Relaxed structures from a DFT study of Al(N(CH3)2)3 adsorbed on Al-terminated θ-CuAl2(001) precovered with 21.9 Cu per nm²

They can include metastable forms and reference structures, such as a clean host or a free molecule. Learned potentials proposed many of the starting structures, and made any amorphous part.

A slab (Al81C6Cu70H18N3), relaxed in rev-vdW-DF2 with the first 60 atoms held:
178
Lattice="13.5152 0 0 0 13.5152 0 0 0 27.5" pbc="T T F"
Al 2.275 0.068 6
Al 5.474 0.428 6
Al 13.447 2.275 6
Al 3.131 2.635 6
Al 7.681 2.771 6
Al 10.88 3.131 6
Al 5.338 4.978 6
Al 8.537 5.338 6
Al 13.087 5.474 6
Al 2.771 5.834 6
Al 10.744 7.681 6
Al 0.428 8.041 6
Al 4.978 8.177 6
Al 8.177 8.537 6
Al 2.635 10.384 6
Al 5.834 10.744 6
Al 10.384 10.88 6
Al 0.068 11.24 6
Al 8.041 13.087 6
Al 11.24 13.447 6
Cu 0 0 7.218
Cu 9.461 1.352 7.218
Cu 5.406 2.703 7.218
Cu 1.352 4.055 7.218
Cu 10.812 5.406 7.218
Cu 6.758 6.758 7.218
Cu 2.703 8.109 7.218
Cu 12.164 9.461 7.218
Cu 8.109 10.812 7.218
Cu 4.055 12.164 7.218
Al 3.987 0.924 8.435
Al 7.186 1.284 8.435
Al 11.736 1.419 8.435
Al 1.419 1.779 8.435
Al 9.393 3.627 8.435
Al 12.591 3.987 8.435
Al 3.627 4.122 8.435
Al 6.826 4.482 8.435
Al 1.284 6.33 8.435
Al 4.482 6.69 8.435
Al 9.033 6.826 8.435
Al 12.232 7.186 8.435
Al 6.69 9.033 8.435
Al 9.889 9.393 8.435
Al 0.924 9.529 8.435
Al 4.122 9.889 8.435
Al 12.096 11.736 8.435
Al 1.779 12.096 8.435
Al 6.33 12.232 8.435
Al 9.529 12.591 8.435
Cu 0 0 9.653
Cu 9.461 1.352 9.653
Cu 5.406 2.703 9.653
Cu 1.352 4.055 9.653
Cu 10.812 5.406 9.653
Cu 6.758 6.758 9.653
Cu 2.703 8.109 9.653
Cu 12.164 9.461 9.653
Cu 8.109 10.812 9.653
Cu 4.055 12.164 9.653
Al 11.224 13.401 10.632
Al 3.17 2.675 10.668
Al 2.743 5.808 10.738
Al 0.467 8.09 10.734
Al 5.826 10.727 10.677
Al 2.249 13.51 10.75
Al 5.473 0.429 10.835
Al 7.681 2.692 10.751
Al 8.583 5.448 10.768
Al 13.096 5.387 10.754
Al 4.934 8.023 10.773
Al 2.599 10.385 10.835
Al 13.438 2.244 10.886
Al 10.827 3.162 10.9
Al 5.457 4.936 10.878
Al 10.767 7.694 10.927
Al 8.153 8.526 10.915
Al 10.351 10.819 10.894
Al 0.024 11.228 10.887
Al 8.021 13.05 10.864
Cu 4.088 12.095 12.113
Cu 9.365 1.252 12.197
Cu 5.374 2.716 12.242
Cu 1.392 3.907 12.18
Cu 10.814 5.487 12.195
Cu 2.739 8.149 12.166
Cu 12.15 9.436 12.235
Cu 7.982 10.787 12.205
Cu 0.024 13.434 12.221
Cu 6.68 6.794 12.311
Cu 2.65 1.478 12.63
Cu 7.72 4.186 12.627
Cu 13.005 6.926 12.595
Cu 4.128 6.033 12.7
Cu 5.541 9.395 12.676
Cu 10.975 12.555 12.855
Al 11.69 1.495 12.96
Al 4.78 0.568 13.506
Al 12.724 4.56 13.481
Al 1.811 6.107 13.526
Al 7.399 1.884 13.628
Al 8.847 6.251 13.587
Al 0.725 8.899 13.564
Al 3.349 10.165 13.554
Al 10.106 10.18 13.605
Al 2.051 12.712 13.583
Al 10.007 3.557 13.713
Al 7.643 8.797 13.731
Al 8.541 12.775 13.718
Al 0.661 2.027 13.79
Al 13.024 11.366 13.764
Al 6.019 11.544 13.778
Al 3.304 3.547 13.922
Al 5.778 4.831 13.959
Al 11.223 7.647 13.994
Al 5.01 7.688 14.374
Cu 10.06 1.078 14.879
Cu 12.643 0.185 14.967
Cu 5.388 2.493 15.122
Cu 12.168 2.669 15.12
Cu 7.894 4.163 15.115
Cu 1.004 4.297 15.142
Cu 0.038 6.738 15.064
Cu 2.528 8.126 15.094
Cu 6.37 0.112 15.23
Cu 3.028 1.231 15.15
Cu 1.677 10.679 15.225
Cu 3.583 5.691 15.315
Cu 10.661 12.109 15.251
Cu 3.946 12.273 15.283
Cu 9.243 8.143 15.422
Cu 7.179 6.602 15.459
Cu 4.424 9.829 15.744
Cu 8.638 10.553 15.655
Cu 11.971 4.977 15.882
Cu 13.43 9.029 15.936
Cu 11.088 9.774 15.934
Cu 1.387 13.032 15.943
Cu 7.925 1.881 16.041
Cu 9.64 5.764 15.965
Cu 6.725 8.953 16.042
Cu 0.882 1.933 16.165
Cu 10.001 3.319 16.153
Cu 6.349 11.391 16.212
Cu 12.933 11.471 16.182
Cu 8.5 12.958 16.188
Cu 5.749 4.705 16.338
Cu 3.041 3.427 16.412
Cu 11.531 7.378 16.384
Cu 4.741 7.482 16.729
H 1.169 5.404 17.704
H 1.996 7.402 17.657
Al 4.069 5.294 18.049
H 5.347 2.505 18.27
H 0.555 3.863 18.332
N 2.678 4.052 18.389
N 5.811 4.581 18.384
H 7.065 2.875 18.473
C 1.326 4.641 18.48
H 7.89 4.975 18.535
H 6.873 6.425 18.509
C 2.557 7.729 18.544
H 2.646 8.828 18.492
N 3.897 7.106 18.591
C 6.045 3.183 18.777
C 6.931 5.395 18.888
H 1.952 2.249 19.234
H 3.711 2.448 19.353
C 2.76 2.984 19.402
H 1.97 7.473 19.448
H 1.159 5.1 19.474
H 4.675 8.738 19.705
C 4.589 7.64 19.78
H 5.964 3.049 19.874
H 5.594 7.226 19.885
H 6.948 5.41 19.995
H 2.638 3.394 20.423
H 4.018 7.406 20.699

A slab (Al81C6Cu70H18N3), relaxed in rev-vdW-DF2 with the first 60 atoms held:
178
Lattice="13.5152 0 0 0 13.5152 0 0 0 27.5" pbc="T T F"
Al 2.275 0.068 6
Al 5.474 0.428 6
Al 13.447 2.275 6
Al 3.131 2.635 6
Al 7.681 2.771 6
Al 10.88 3.131 6
Al 5.338 4.978 6
Al 8.537 5.338 6
Al 13.087 5.474 6
Al 2.771 5.834 6
Al 10.744 7.681 6
Al 0.428 8.041 6
Al 4.978 8.177 6
Al 8.177 8.537 6
Al 2.635 10.384 6
Al 5.834 10.744 6
Al 10.384 10.88 6
Al 0.068 11.24 6
Al 8.041 13.087 6
Al 11.24 13.447 6
Cu 0 0 7.218
Cu 9.461 1.352 7.218
Cu 5.406 2.703 7.218
Cu 1.352 4.055 7.218
Cu 10.812 5.406 7.218
Cu 6.758 6.758 7.218
Cu 2.703 8.109 7.218
Cu 12.164 9.461 7.218
Cu 8.109 10.812 7.218
Cu 4.055 12.164 7.218
Al 3.987 0.924 8.435
Al 7.186 1.284 8.435
Al 11.736 1.419 8.435
Al 1.419 1.779 8.435
Al 9.393 3.627 8.435
Al 12.591 3.987 8.435
Al 3.627 4.122 8.435
Al 6.826 4.482 8.435
Al 1.284 6.33 8.435
Al 4.482 6.69 8.435
Al 9.033 6.826 8.435
Al 12.232 7.186 8.435
Al 6.69 9.033 8.435
Al 9.889 9.393 8.435
Al 0.924 9.529 8.435
Al 4.122 9.889 8.435
Al 12.096 11.736 8.435
Al 1.779 12.096 8.435
Al 6.33 12.232 8.435
Al 9.529 12.591 8.435
Cu 0 0 9.653
Cu 9.461 1.352 9.653
Cu 5.406 2.703 9.653
Cu 1.352 4.055 9.653
Cu 10.812 5.406 9.653
Cu 6.758 6.758 9.653
Cu 2.703 8.109 9.653
Cu 12.164 9.461 9.653
Cu 8.109 10.812 9.653
Cu 4.055 12.164 9.653
Al 11.218 13.377 10.613
Al 2.246 0.045 10.664
Al 2.783 5.852 10.684
Al 0.446 8.072 10.718
Al 4.966 8.152 10.681
Al 3.219 2.738 10.776
Al 7.688 2.713 10.762
Al 5.519 4.96 10.817
Al 13.092 5.368 10.759
Al 8.596 5.49 10.817
Al 2.582 10.436 10.801
Al 5.819 10.835 10.751
Al 5.434 0.492 10.915
Al 13.51 2.263 10.906
Al 10.853 3.159 10.882
Al 10.768 7.675 10.926
Al 8.162 8.537 10.929
Al 10.351 10.796 10.916
Al 0.003 11.219 10.875
Al 7.987 13.056 10.867
Cu 2.691 8.18 12.083
Cu 9.415 1.21 12.175
Cu 1.486 3.947 12.227
Cu 10.832 5.468 12.232
Cu 12.163 9.368 12.236
Cu 7.999 10.739 12.22
Cu 3.949 12.29 12.16
Cu 0.085 13.42 12.217
Cu 5.436 2.818 12.295
Cu 6.728 6.848 12.271
Cu 2.66 1.288 12.644
Cu 3.914 5.05 12.632
Cu 13.092 6.884 12.619
Cu 5.653 9.317 12.643
Cu 7.789 4.167 12.695
Cu 10.98 12.565 12.848
Al 11.756 1.491 12.889
Al 12.8 4.556 13.542
Al 1.879 6.178 13.488
Al 3.327 10.176 13.455
Al 7.463 1.815 13.581
Al 0.754 8.849 13.625
Al 10.095 10.106 13.602
Al 6.016 11.589 13.594
Al 4.791 0.672 13.662
Al 10.061 3.518 13.739
Al 8.8 6.248 13.666
Al 4.527 7.385 13.679
Al 12.977 11.271 13.72
Al 8.595 12.701 13.728
Al 0.733 2.068 13.808
Al 7.574 8.784 13.945
Al 1.889 12.722 13.868
Al 5.904 5.007 14.023
Al 11.269 7.537 13.977
Al 3.412 3.231 14.128
Cu 12.852 0.086 14.836
Cu 10.175 0.962 14.822
Cu 12.147 2.595 15.037
Cu 0.152 6.652 15.107
Cu 5.014 9.555 15.126
Cu 4.047 12.082 15.084
Cu 6.524 0.01 15.167
Cu 5.695 2.514 15.226
Cu 7.89 4.06 15.225
Cu 1.199 4.279 15.196
Cu 2.629 8.116 15.213
Cu 1.712 10.589 15.218
Cu 10.814 12.025 15.234
Cu 2.919 1.1 15.291
Cu 3.459 5.531 15.294
Cu 9.362 8.031 15.453
Cu 11.285 9.653 15.826
Cu 8.902 10.438 15.831
Cu 9.797 5.63 15.947
Cu 7.409 6.428 15.851
Cu 8.085 1.743 16.006
Cu 12.131 4.857 15.957
Cu 6.601 11.248 16.018
Cu 5.088 7.246 16.074
Cu 0.096 8.908 16.058
Cu 0.706 1.921 16.185
Cu 10.07 3.215 16.175
Cu 13.061 11.384 16.158
Cu 8.655 12.85 16.189
Cu 7.053 8.818 16.342
Cu 5.59 4.763 16.372
Cu 11.651 7.274 16.381
Cu 1.61 12.822 16.361
Cu 3.511 3.261 16.555
H 4.258 12.614 17.582
H 5.174 1.077 17.696
Al 2.27 1.272 17.964
H 12.85 0.296 18.21
N 0.543 2.051 18.23
H 1.171 4.088 18.221
H 3.459 11.156 18.212
H 11.953 1.817 18.299
H 12.932 3.849 18.289
C 3.6 12.238 18.381
N 2.301 12.937 18.379
C 5.018 1.756 18.546
N 3.701 2.426 18.458
H 5.832 2.502 18.522
C 12.864 1.301 18.654
C 0.385 3.451 18.652
H 1.342 11.256 19.249
C 1.48 12.334 19.443
H 4.121 12.37 19.35
H 5.107 1.181 19.487
H 0.492 12.797 19.506
C 3.608 3.369 19.59
H 2.683 3.948 19.561
H 4.454 4.078 19.555
H 12.807 1.222 19.757
H 0.396 3.545 19.755
H 1.977 12.44 20.427
H 3.659 2.832 20.557

A slab (Al81C6Cu70H18N3), relaxed in rev-vdW-DF2 with the first 60 atoms held:
178
Lattice="13.5152 0 0 0 13.5152 0 0 0 27.5" pbc="T T F"
Al 2.275 0.068 6
Al 5.474 0.428 6
Al 13.447 2.275 6
Al 3.131 2.635 6
Al 7.681 2.771 6
Al 10.88 3.131 6
Al 5.338 4.978 6
Al 8.537 5.338 6
Al 13.087 5.474 6
Al 2.771 5.834 6
Al 10.744 7.681 6
Al 0.428 8.041 6
Al 4.978 8.177 6
Al 8.177 8.537 6
Al 2.635 10.384 6
Al 5.834 10.744 6
Al 10.384 10.88 6
Al 0.068 11.24 6
Al 8.041 13.087 6
Al 11.24 13.447 6
Cu 0 0 7.218
Cu 9.461 1.352 7.218
Cu 5.406 2.703 7.218
Cu 1.352 4.055 7.218
Cu 10.812 5.406 7.218
Cu 6.758 6.758 7.218
Cu 2.703 8.109 7.218
Cu 12.164 9.461 7.218
Cu 8.109 10.812 7.218
Cu 4.055 12.164 7.218
Al 3.987 0.924 8.435
Al 7.186 1.284 8.435
Al 11.736 1.419 8.435
Al 1.419 1.779 8.435
Al 9.393 3.627 8.435
Al 12.591 3.987 8.435
Al 3.627 4.122 8.435
Al 6.826 4.482 8.435
Al 1.284 6.33 8.435
Al 4.482 6.69 8.435
Al 9.033 6.826 8.435
Al 12.232 7.186 8.435
Al 6.69 9.033 8.435
Al 9.889 9.393 8.435
Al 0.924 9.529 8.435
Al 4.122 9.889 8.435
Al 12.096 11.736 8.435
Al 1.779 12.096 8.435
Al 6.33 12.232 8.435
Al 9.529 12.591 8.435
Cu 0 0 9.653
Cu 9.461 1.352 9.653
Cu 5.406 2.703 9.653
Cu 1.352 4.055 9.653
Cu 10.812 5.406 9.653
Cu 6.758 6.758 9.653
Cu 2.703 8.109 9.653
Cu 12.164 9.461 9.653
Cu 8.109 10.812 9.653
Cu 4.055 12.164 9.653
Al 3.136 2.621 10.627
Al 5.387 4.974 10.704
Al 2.746 5.832 10.726
Al 0.454 8.037 10.705
Al 4.972 8.162 10.663
Al 5.847 10.807 10.731
Al 11.229 13.441 10.652
Al 2.228 13.488 10.748
Al 5.489 0.432 10.833
Al 7.635 2.718 10.781
Al 13.076 5.302 10.818
Al 8.534 5.459 10.816
Al 2.588 10.403 10.811
Al 13.486 2.258 10.914
Al 10.745 3.183 10.933
Al 10.775 7.663 10.909
Al 8.181 8.53 10.93
Al 10.37 10.854 10.916
Al 0.019 11.234 10.882
Al 8.047 13.056 10.865
Cu 2.784 8.149 12.119
Cu 4.065 12.163 12.105
Cu 9.379 1.275 12.208
Cu 5.284 2.714 12.16
Cu 6.636 6.873 12.242
Cu 12.16 9.401 12.217
Cu 7.997 10.753 12.221
Cu 0.011 13.473 12.236
Cu 1.512 3.869 12.276
Cu 10.808 5.449 12.275
Cu 2.64 1.454 12.633
Cu 13.033 6.905 12.595
Cu 8.672 3.85 12.666
Cu 4.107 5.366 12.701
Cu 5.547 9.344 12.671
Cu 10.965 12.736 12.906
Al 11.775 1.713 13.004
Al 4.791 0.613 13.537
Al 1.862 6.16 13.454
Al 3.306 10.175 13.508
Al 7.355 1.897 13.598
Al 6.302 4.65 13.574
Al 12.857 4.598 13.638
Al 8.755 6.234 13.592
Al 0.75 8.875 13.56
Al 10.084 10.165 13.582
Al 2.044 12.704 13.576
Al 12.954 11.333 13.691
Al 6.017 11.554 13.681
Al 8.54 12.775 13.713
Al 4.689 7.399 13.939
Al 11.204 7.595 13.921
Al 7.545 8.797 13.884
Al 3.504 3.395 13.99
Al 0.835 1.942 14.109
Al 10.373 3.794 14.387
Cu 12.63 0.115 14.81
Cu 10.104 1.061 14.806
Cu 0.161 6.719 15.07
Cu 6.419 0.021 15.186
Cu 3.097 1.166 15.248
Cu 1.187 4.291 15.232
Cu 2.564 8.237 15.195
Cu 4.926 9.608 15.24
Cu 1.618 10.736 15.151
Cu 10.684 12.043 15.229
Cu 3.995 12.133 15.193
Cu 5.539 2.406 15.317
Cu 12.309 2.571 15.348
Cu 7.949 4.039 15.259
Cu 3.241 5.755 15.434
Cu 9.297 8.039 15.42
Cu 7.253 6.468 15.59
Cu 8.796 10.452 15.78
Cu 5.44 4.804 15.921
Cu 11.18 9.701 15.854
Cu 1.335 13.106 15.883
Cu 7.985 1.744 16.018
Cu 9.714 5.661 15.958
Cu 0.015 9.002 15.964
Cu 12.193 4.904 16.135
Cu 6.508 11.28 16.125
Cu 12.946 11.452 16.131
Cu 8.55 12.862 16.178
Cu 3.324 3.402 16.342
Cu 4.993 7.301 16.3
Cu 11.602 7.334 16.276
Cu 7.003 8.823 16.301
Cu 1.032 2.069 16.53
Cu 10.05 3.073 16.634
H 11.051 0.437 17.594
Al 12.434 3.025 17.92
H 1.188 5.04 17.881
H 13.065 0.097 18.183
N 12.602 4.913 18.215
H 0.391 6.587 18.187
H 9.48 0.622 18.404
C 10.554 0.888 18.465
N 0.449 2.007 18.503
N 10.716 2.355 18.471
C 0.401 5.521 18.479
H 10.578 5.424 18.642
H 11.719 6.781 18.699
H 1.181 0.049 18.89
C 0.223 0.599 18.89
C 11.596 5.704 18.939
H 1.779 3.555 19.134
H 10.958 0.437 19.391
H 2.346 1.902 19.44
C 1.456 2.555 19.432
H 8.946 2.528 19.628
H 0.662 5.459 19.553
C 10.001 2.851 19.663
H 10.015 3.941 19.728
H 13.306 0.528 19.908
H 11.704 5.602 20.037
H 1.062 2.604 20.466
H 10.448 2.439 20.589

A slab (Al81C6Cu70H18N3), relaxed in rev-vdW-DF2 with the first 60 atoms held:
178
Lattice="13.5152 0 0 0 13.5152 0 0 0 27.5" pbc="T T F"
Al 2.275 0.068 6
Al 5.474 0.428 6
Al 13.447 2.275 6
Al 3.131 2.635 6
Al 7.681 2.771 6
Al 10.88 3.131 6
Al 5.338 4.978 6
Al 8.537 5.338 6
Al 13.087 5.474 6
Al 2.771 5.834 6
Al 10.744 7.681 6
Al 0.428 8.041 6
Al 4.978 8.177 6
Al 8.177 8.537 6
Al 2.635 10.384 6
Al 5.834 10.744 6
Al 10.384 10.88 6
Al 0.068 11.24 6
Al 8.041 13.087 6
Al 11.24 13.447 6
Cu 0 0 7.218
Cu 9.461 1.352 7.218
Cu 5.406 2.703 7.218
Cu 1.352 4.055 7.218
Cu 10.812 5.406 7.218
Cu 6.758 6.758 7.218
Cu 2.703 8.109 7.218
Cu 12.164 9.461 7.218
Cu 8.109 10.812 7.218
Cu 4.055 12.164 7.218
Al 3.987 0.924 8.435
Al 7.186 1.284 8.435
Al 11.736 1.419 8.435
Al 1.419 1.779 8.435
Al 9.393 3.627 8.435
Al 12.591 3.987 8.435
Al 3.627 4.122 8.435
Al 6.826 4.482 8.435
Al 1.284 6.33 8.435
Al 4.482 6.69 8.435
Al 9.033 6.826 8.435
Al 12.232 7.186 8.435
Al 6.69 9.033 8.435
Al 9.889 9.393 8.435
Al 0.924 9.529 8.435
Al 4.122 9.889 8.435
Al 12.096 11.736 8.435
Al 1.779 12.096 8.435
Al 6.33 12.232 8.435
Al 9.529 12.591 8.435
Cu 0 0 9.653
Cu 9.461 1.352 9.653
Cu 5.406 2.703 9.653
Cu 1.352 4.055 9.653
Cu 10.812 5.406 9.653
Cu 6.758 6.758 9.653
Cu 2.703 8.109 9.653
Cu 12.164 9.461 9.653
Cu 8.109 10.812 9.653
Cu 4.055 12.164 9.653
Al 3.131 2.603 10.609
Al 4.981 8.189 10.644
Al 11.231 13.448 10.636
Al 5.387 4.967 10.694
Al 2.745 5.834 10.708
Al 0.468 8.055 10.734
Al 5.5 0.415 10.809
Al 7.622 2.688 10.798
Al 13.078 5.353 10.778
Al 8.535 5.456 10.787
Al 2.6 10.38 10.818
Al 5.861 10.837 10.772
Al 2.208 13.485 10.771
Al 13.427 2.274 10.936
Al 10.779 7.66 10.936
Al 8.194 8.543 10.922
Al 10.383 10.829 10.874
Al 0.026 11.219 10.885
Al 8.058 13.05 10.9
Al 10.765 3.173 10.971
Cu 4.027 12.186 12.117
Cu 9.372 1.251 12.226
Cu 5.284 2.672 12.165
Cu 1.538 3.905 12.193
Cu 6.638 6.921 12.227
Cu 2.838 8.095 12.163
Cu 12.202 9.367 12.224
Cu 8.049 10.797 12.245
Cu 13.485 13.434 12.228
Cu 10.848 5.45 12.282
Cu 8.705 3.87 12.601
Cu 2.794 1.436 12.652
Cu 4.126 5.475 12.673
Cu 13.149 6.861 12.666
Cu 5.485 9.328 12.695
Cu 10.857 12.574 12.803
Al 11.683 1.522 13.078
Al 6.335 4.647 13.448
Al 4.905 0.577 13.528
Al 12.924 4.52 13.523
Al 3.284 10.198 13.506
Al 1.934 6.106 13.574
Al 8.792 6.265 13.558
Al 0.774 8.874 13.605
Al 10.132 10.104 13.562
Al 1.998 12.755 13.634
Al 7.47 1.929 13.673
Al 12.937 11.334 13.706
Al 6.033 11.553 13.663
Al 0.787 2.029 13.807
Al 7.548 8.82 13.833
Al 8.576 12.788 13.921
Al 3.436 3.5 13.957
Al 11.284 7.55 13.973
Al 4.715 7.377 14.052
Al 10.377 3.765 14.31
Cu 12.82 0.152 14.914
Cu 10.129 1.144 15.138
Cu 5.52 2.557 15.093
Cu 7.989 4.138 15.118
Cu 6.5 0.029 15.182
Cu 3.189 1.171 15.201
Cu 12.368 2.625 15.223
Cu 0.25 6.718 15.203
Cu 1.64 10.732 15.175
Cu 10.78 12.103 15.179
Cu 4.014 12.159 15.199
Cu 2.579 8.338 15.297
Cu 4.894 9.659 15.265
Cu 7.117 6.515 15.404
Cu 9.31 8.098 15.367
Cu 0.973 4.284 15.468
Cu 5.077 5.005 15.554
Cu 8.809 10.518 15.675
Cu 11.222 9.735 15.821
Cu 12.059 4.982 15.925
Cu 9.705 5.744 15.94
Cu 2.83 5.919 15.87
Cu 0.041 9.015 16.026
Cu 1.523 13.027 16.039
Cu 7.828 1.905 16.119
Cu 6.536 11.296 16.1
Cu 1.089 1.924 16.225
Cu 13.017 11.471 16.153
Cu 3.192 3.427 16.311
Cu 6.995 8.843 16.25
Cu 4.881 7.388 16.389
Cu 11.627 7.367 16.361
Cu 8.667 12.891 16.425
Cu 10.133 3.303 16.632
H 12.06 1.388 17.83
H 11.293 12.915 17.9
H 5.258 1.715 18.045
H 6.129 3.79 18.043
H 6.23 0.243 18.105
Al 9.092 1.367 18.115
N 7.344 2.058 18.203
H 7.858 4.127 18.178
C 6.149 1.259 18.514
C 7.061 3.462 18.539
H 10.584 11.395 18.474
N 9.239 13.042 18.468
N 10.455 2.587 18.57
H 12.556 2.917 18.583
C 10.596 12.487 18.634
C 11.84 2.08 18.656
H 8.352 11.255 19.185
H 7.322 12.695 19.347
C 8.352 12.336 19.411
H 10.979 4.417 19.511
H 5.973 1.206 19.607
H 12.013 1.561 19.618
H 6.934 3.593 19.631
C 10.273 3.58 19.647
H 9.258 3.989 19.653
H 10.982 12.683 19.653
H 8.705 12.468 20.452
H 10.472 3.123 20.635

A slab (Al80Cu70), relaxed in rev-vdW-DF2 with the first 60 atoms held:
150
Lattice="13.5152 0 0 0 13.5152 0 0 0 27.5" pbc="T T F"
Al 2.275 0.068 6
Al 5.474 0.428 6
Al 13.447 2.275 6
Al 3.131 2.635 6
Al 7.681 2.771 6
Al 10.88 3.131 6
Al 5.338 4.978 6
Al 8.537 5.338 6
Al 13.087 5.474 6
Al 2.771 5.834 6
Al 10.744 7.681 6
Al 0.428 8.041 6
Al 4.978 8.177 6
Al 8.177 8.537 6
Al 2.635 10.384 6
Al 5.834 10.744 6
Al 10.384 10.88 6
Al 0.068 11.24 6
Al 8.041 13.087 6
Al 11.24 13.447 6
Cu 0 0 7.218
Cu 9.461 1.352 7.218
Cu 5.406 2.703 7.218
Cu 1.352 4.055 7.218
Cu 10.812 5.406 7.218
Cu 6.758 6.758 7.218
Cu 2.703 8.109 7.218
Cu 12.164 9.461 7.218
Cu 8.109 10.812 7.218
Cu 4.055 12.164 7.218
Al 3.987 0.924 8.435
Al 7.186 1.284 8.435
Al 11.736 1.419 8.435
Al 1.419 1.779 8.435
Al 9.393 3.627 8.435
Al 12.591 3.987 8.435
Al 3.627 4.122 8.435
Al 6.826 4.482 8.435
Al 1.284 6.33 8.435
Al 4.482 6.69 8.435
Al 9.033 6.826 8.435
Al 12.232 7.186 8.435
Al 6.69 9.033 8.435
Al 9.889 9.393 8.435
Al 0.924 9.529 8.435
Al 4.122 9.889 8.435
Al 12.096 11.736 8.435
Al 1.779 12.096 8.435
Al 6.33 12.232 8.435
Al 9.529 12.591 8.435
Cu 0 0 9.653
Cu 9.461 1.352 9.653
Cu 5.406 2.703 9.653
Cu 1.352 4.055 9.653
Cu 10.812 5.406 9.653
Cu 6.758 6.758 9.653
Cu 2.703 8.109 9.653
Cu 12.164 9.461 9.653
Cu 8.109 10.812 9.653
Cu 4.055 12.164 9.653
Al 5.833 10.739 10.643
Al 11.232 13.414 10.635
Al 3.183 2.667 10.696
Al 7.694 2.715 10.743
Al 2.73 5.816 10.705
Al 0.469 8.083 10.747
Al 2.257 13.492 10.743
Al 5.487 0.423 10.825
Al 13.092 5.371 10.784
Al 8.579 5.461 10.789
Al 4.945 8.057 10.759
Al 2.596 10.379 10.841
Al 13.453 2.236 10.893
Al 10.828 3.171 10.905
Al 5.436 4.945 10.857
Al 10.778 7.684 10.926
Al 8.173 8.52 10.905
Al 10.358 10.837 10.888
Al 0.023 11.236 10.894
Al 8.028 13.055 10.853
Cu 4.099 12.069 12.118
Cu 9.371 1.261 12.197
Cu 5.471 2.731 12.21
Cu 1.367 3.91 12.171
Cu 10.782 5.485 12.234
Cu 2.77 8.147 12.175
Cu 12.137 9.449 12.239
Cu 7.964 10.782 12.194
Cu 0.041 13.464 12.234
Cu 6.662 6.791 12.261
Cu 2.49 1.463 12.62
Cu 12.93 6.952 12.597
Cu 7.773 4.157 12.677
Cu 4.047 5.928 12.7
Cu 5.485 9.489 12.652
Cu 10.996 12.586 12.862
Al 11.698 1.537 12.964
Al 1.696 6.136 13.449
Al 4.727 0.626 13.458
Al 12.739 4.581 13.539
Al 8.757 6.258 13.639
Al 0.718 8.9 13.564
Al 3.305 10.164 13.593
Al 10.074 10.191 13.578
Al 2.044 12.691 13.577
Al 7.412 1.857 13.658
Al 3.37 3.54 13.732
Al 7.569 8.785 13.703
Al 8.553 12.771 13.69
Al 10.009 3.582 13.778
Al 13.017 11.372 13.76
Al 6.031 11.608 13.751
Al 0.638 2.099 13.906
Al 5.81 4.89 13.931
Al 11.152 7.653 14.003
Al 4.86 7.725 14.196
Cu 12.574 0.184 14.938
Cu 10.017 1.084 14.858
Cu 3 1.206 15.115
Cu 5.417 2.547 15.123
Cu 0 6.755 15.081
Cu 6.28 0.127 15.237
Cu 12.129 2.667 15.171
Cu 7.775 4.134 15.223
Cu 3.338 5.727 15.248
Cu 2.421 8.135 15.234
Cu 1.624 10.706 15.235
Cu 10.601 12.104 15.243
Cu 1.012 4.398 15.312
Cu 3.929 12.242 15.256
Cu 9.155 8.12 15.425
Cu 7.111 6.538 15.619
Cu 8.568 10.539 15.595
Cu 4.352 9.754 15.794
Cu 11.925 4.98 15.909
Cu 13.379 9.046 15.932
Cu 11.024 9.765 15.899
Cu 1.304 13.086 15.91
Cu 9.577 5.742 15.988
Cu 6.673 8.934 16.008
Cu 7.884 1.841 16.076
Cu 9.94 3.303 16.186
Cu 3.194 3.42 16.178
Cu 6.271 11.367 16.18
Cu 12.867 11.484 16.171
Cu 8.423 12.93 16.154
Cu 0.955 2.036 16.26
Cu 5.387 4.802 16.305
Cu 11.47 7.379 16.381
Cu 4.812 7.291 16.504
